Computed values

## tin monophosphide in #194, relaxed from the NiAs structure type
PET-OMat-S (machine-learned potential) results
energy relative to the I4mm structure: 88.24 meV/atom